Computed values

HSE06 run on Sr8Te3Se3 (C2/m) (remark: doubtful: it includes the strain energy of another functional's geometry) finished: energy of mixing from Sr4Te3 and Sr4Se3 in the R-3m structure = 22.09 meV/atom
HSE06 run on Sr8TeSe5 (C2/m) (remark: doubtful: it includes the strain energy of another functional's geometry) finished: energy of mixing from Sr4Te3 and Sr4Se3 in the R-3m structure = 10.69 meV/atom